Compound, Space group, Case, Method, Remark, Result
AlGaSb₂, "P4̄m2, #115", "Wᵢ center, alloy with an ordered atomic arrangement", DD-RSH-CAM, -, "distance from the W atom to its nearest neighbour, Ga (charge +2) 2.68 Å; distance from the W atom to its nearest neighbour, Ga (charge +1) 2.67 Å; distance from the W atom to its nearest neighbour, Ga (charge 0) 2.62 Å"
amorphous In-Zn-O with In:Zn = 2:1, -, "O atom (bonded to 2 In and 1 Zn at 1.99 to 2.09 Å), undefected host, quenched structure no. 7", LAK on r2SCAN geometries, such values missed their lab check; a learned potential made the glass, quadrupole coupling C_Q of ¹⁷O -2.72 MHz
4H-SiC, -, "Cl_C center, 4H polytype, -1 charge state at the carbon h site", DFT-HSE06, "from a small supercell, whose images affect the defect strongly", on-site force constant of Cl (softest direction) 7.2 eV/Å²; on-site force constant of Cl (intermediate direction) 12.3 eV/Å²; on-site force constant of Cl (stiffest direction) 13.3 eV/Å²
"bare, distorted (100) surface of cubic TaN", -, "intact adsorbed MoOCl4, adsorption density 0.65 nm⁻²", r2SCAN on r2SCAN+rVV10 geometries, "the thin slab distorts; the surface is metastable, as it has a lower form; partly dissociated, with a bond stretched by over 18%; at best metastable, as a reacted form is lower", work function with the adsorbate 4.95 eV
"gallium dangling bond bonded to three N with Mg substituted for the gallium atom, near the interface of Si₃N₄ on the polar faces of GaN", -, "in the GaN, 0.6 Å away from interface 1 with Si₃N₄, gallium face (0001)", DFT-HSE06, one site in one model; shallow levels aren't counted, stable charge across the gap of GaN 0.00 e
gas-phase protolysis MoH2(EtCp)2 + HCOOH → MoH2(EtCp)(HCOO) + EtCpH, -, EtCpH: 1-ethylcyclopentadiene, PBE0-D3(BJ)//ωB97X-D3(BJ), the same calculation in ωB97M-V missed its lab check on transition metals' reaction enthalpies, reaction enthalpy at 298 K 157.4 kJ/mol
"SiHCl₃* ⟶ SiCl₃* + H* on a 6.3 nm⁻² Cl-precovered, Si-terminated PtSi(011) surface (b < a < c)", -, surface cell area 1.58 nm², RPBE//rev-vdW-DF2, the surface itself rearranges, energy of the transition state relative to the gas-phase reactant 2.62 eV
gas-phase dissociative electron attachment e⁻ + Pd(NH₂)(acac) → Pd(NH₂) + acac⁻, -, acac: acetylacetonato, PBE0-D3(BJ)//ωB97X-D3(BJ), not checked against measurements, thermochemical threshold energy at 0 K 0.20 eV
"H atom transfer from adsorbed CH₂CH to the Al-terminated NiAl(100) surface, leaving C₂H₂*", -, -, RPBE//rev-vdW-DF2, -, activation barrier from the adsorbed reactant 0.61 eV
reaction Ni(EtCp)2(g) + SiH3CH3(g) → NiSi(s) + 2 cyclo[C(CHCH3)CHCHCHCH](g) + 1/2 C2H4(g) + 3 H2(g), -, -, optB88-vdW//rev-vdW-DF2, "this method missed its lab check, putting depositions too far uphill", electronic reaction energy 1.26 eV; reaction free energy with each gas at 1 bar (200 °C) -1.33 eV; reaction free energy with each gas at 1 bar (300 °C) -1.77 eV; reaction free energy with each gas at 1 bar (400 °C) -2.22 eV
Aurivillius-phase Ta₂Bi₂SrO₉, "Cmc2₁, #36", Hf_Sr center, DFT-r2SCAN, -, Bader charge of the Hf atom (defect charge +2) 2.73 e
RuAl, Pm-3m, "Os on Al's site, rich limits set by the pure elements or spontaneous vacancies, ignoring other compounds", PBEsol on r2SCAN geometries, not checked against measurements, "solution energy (Ru-rich, Os from bulk Os) 0.86 eV; solution energy (Al-rich, Os from bulk Os) 2.11 eV"
amorphous Ga-Zn-O with Ga:Zn = 1:2, -, "O atom (bonded to 1 Ga and 3 Zn; 2.75 Å from the defect) at an O vacancy (charge +2; the missing O was bonded to 4 Zn; nearest metals Zn at 2.4 Å, Zn at 2.5 Å, Zn at 2.7 Å, Zn at 2.8 Å and Zn at 3.2 Å)", HSE06 on r2SCAN geometries, such values missed their lab check; a learned potential made the glass, quadrupole coupling C_Q of ¹⁷O 2.47 MHz
A-type La₂O₃, -, "Sb_La center, charge -1, spin 1/2, about Cs symmetry, nucleus: O with 5 La at 2.43 to 2.82 Å, 2.8 Å from the atom with the most spin", DFT-HSE06, this charge is never the stable one, principal ¹⁷O hyperfine value (smallest in size) -13.0 MHz; principal ¹⁷O hyperfine value (middle in size) -13.5 MHz; principal ¹⁷O hyperfine value (largest in size) -35.3 MHz; core-polarization part of the isotropic ¹⁷O hyperfine coupling 5.98 MHz
non-crystalline Si₃N₄ functionalized with NH₂ at 4.3 groups/nm² and NH at 4.3 groups/nm², -, "C atom (bonded to 3 H and N; C-N 1.46 Å) of intact adsorbed Hf(NMe2)4, adsorption density 0.86 nm⁻²", r2SCAN ΔSCF on r2SCAN+rVV10 geometries, "not checked against measurements; one small patch, and a learned potential made the glass; the surface is metastable, as it has a lower form; a bond of the surface opens", "core-level C 1s binding-energy shift (relative to C bonded to 3 H and N in gaseous Hf(NMe2)4, a mean over 8 such atoms) -1.67 eV; initial-state part of the C 1s shift (relative to C bonded to 3 H and N in gaseous Hf(NMe2)4, a mean over 8 such atoms) -0.58 eV; final-state (screening) part of the C 1s shift (relative to C bonded to 3 H and N in gaseous Hf(NMe2)4, a mean over 8 such atoms) -1.09 eV"
gas-phase oxidative addition Mo(CH2CHCH2)Cp(CO) + CH4 → MoH(CH2CHCH2)(CH3)Cp(CO), -, -, r2SCAN-D4//ωB97X-D3(BJ), the same calculation in ωB97M-V missed its lab check on transition metals' reaction enthalpies; the path may end in a higher isomer of the product, reaction enthalpy at 298 K -9.9 kJ/mol